We ran a mean-field microkinetic model on r2SCAN+rVV10//rev-vdW-DF2 (worse than guessing on published processes) on thermal ALD of Ru on Ru(0001) from Ru(dmpd)2, then NH3 (doses: 10 Pa for 2 s then 100 Pa for 10 s, with 5 s purges, dmpd: 2,4-dimethylpentadienyl) (remark: this model missed its lab check; the model has no sink for the precursor's carbon, so any that stays limits growth; no growth of Ru, with solid C favoured; that may be false, as this functional puts deposition too far uphill) and found that its net Ru growth per cycle (100 °C) is 0.00 atoms/nm², its net Ru growth per cycle (200 °C) is 0.00 atoms/nm² and its net Ru growth per cycle (300 °C) is 0.00 atoms/nm².